Calculated properties

| Compound | Symmetry | Theory | Result |
|---|---|---|---|
| EuHBr | P4/nmm | r2SCAN | rms displacement along one axis at 0 K (Eu) 0.039 Å; rms displacement along one axis at 0 K (H) 0.141 Å; rms displacement along one axis at 0 K (Br) 0.048 Å |
| BiO3Sc | P2_1/c | r2SCAN | rms displacement along one axis at 0 K (Bi) 0.033 Å; rms displacement along one axis at 0 K (Sc) 0.042 Å; rms displacement along one axis at 0 K (O) 0.059 Å |
| Er4Rh7Sb6 | Im-3m | r2SCAN | rms displacement along one axis at 0 K (Er) 0.035 Å; rms displacement along one axis at 0 K (Rh) 0.038 Å; rms displacement along one axis at 0 K (Sb) 0.033 Å |
| AsBr3Ca3 | Pm-3m | r2SCAN+rVV10 | rms displacement along one axis at 0 K (Ca) 0.053 Å; rms displacement along one axis at 0 K (As) 0.042 Å; rms displacement along one axis at 0 K (Br) 0.057 Å |
| MnCr2SnO6 | R3 | r2SCAN+U | rms displacement along one axis at 0 K (Mn) 0.042 Å; rms displacement along one axis at 0 K (Cr) 0.035 Å; rms displacement along one axis at 0 K (Sn) 0.030 Å; rms displacement along one axis at 0 K (O) 0.051 Å |
| Li2O2 | C2/m | r2SCAN | rms displacement along one axis at 0 K (Li) 0.081 Å; rms displacement along one axis at 0 K (O) 0.061 Å |
| BiAl2Te4 | P4/nnc | r2SCAN+rVV10 | rms displacement along one axis at 0 K (Bi) 0.039 Å; rms displacement along one axis at 0 K (Al) 0.055 Å; rms displacement along one axis at 0 K (Te) 0.042 Å |
| β-B6O | - | r2SCAN | rms displacement along one axis at 0 K (B) 0.048 Å; rms displacement along one axis at 0 K (O) 0.046 Å |
| AlCoCuSe4 | P4_122 | r2SCAN | rms displacement along one axis at 0 K (Cu) 0.046 Å; rms displacement along one axis at 0 K (Co) 0.041 Å; rms displacement along one axis at 0 K (Al) 0.054 Å; rms displacement along one axis at 0 K (Se) 0.040 Å |
| CaO3Sr2 | P-3m1 | r2SCAN | rms displacement along one axis at 0 K (Sr) 0.038 Å; rms displacement along one axis at 0 K (Ca) 0.047 Å; rms displacement along one axis at 0 K (O) 0.060 Å |
| In4LaNi | Cmcm | r2SCAN | rms displacement along one axis at 0 K (La) 0.038 Å; rms displacement along one axis at 0 K (Ni) 0.046 Å; rms displacement along one axis at 0 K (In) 0.041 Å |
| Cu3TaSe3S | R3m | r2SCAN | rms displacement along one axis at 0 K (Cu) 0.051 Å; rms displacement along one axis at 0 K (Ta) 0.030 Å; rms displacement along one axis at 0 K (Se) 0.042 Å; rms displacement along one axis at 0 K (S) 0.050 Å |